DFT results

With r²SCAN molecular dynamics, we obtain for the recoil ejection of HF from the surface of α-cristobalite SiO2(101) with a single-silanol density of 4.9 nm⁻², plus 3.7 HF/nm² (kick along the outward normal to the group HF as a whole, which has no covalent bonds to the surface and whose F lies 0.45 Å below the highest atom, 1.63 nm² cell at 0 K, one trajectory after a recoil of 1.359 eV, the departing fragment being the kicked atoms with any ligands that hung on them, less any that have broken away) (remark: may be off, as the trajectory didn't conserve energy well) a restoring force on the departing fragment at 130.3 fs of 0.17 eV/Å, a restoring force on the departing fragment at 164.8 fs of 0.10 eV/Å, a restoring force on the departing fragment at 205.3 fs of 0.30 eV/Å and a restoring force on the departing fragment at 328.3 fs of -0.16 eV/Å. With r²SCAN molecular dynamics, we obtain for the recoil ejection of Zr from the surface of monoclinic ZrO2 (-111) slab, initially bare and then modified by exchanging O for 2 F (3.0 per nm²) (kick along the outward normal to the Zr atom, which has 4 Zr-O and 3 Zr-F bonds to the surface and lies 1.76 Å below the highest atom, 1.33 nm² cell at 0 K, one trajectory after a recoil of 20.15 eV, the departing fragment being the kicked atoms with any ligands that hung on them, less any that have broken away) a restoring force on the departing fragment at 8.31 fs of 6.32 eV/Å, a restoring force on the departing fragment at 17.41 fs of 6.90 eV/Å, a restoring force on the departing fragment at 25.9 fs of 7.30 eV/Å, a restoring force on the departing fragment at 37.77 fs of 8.54 eV/Å, a restoring force on the departing fragment at 54.16 fs of 6.09 eV/Å and a restoring force on the departing fragment at 77.91 fs of 3.67 eV/Å.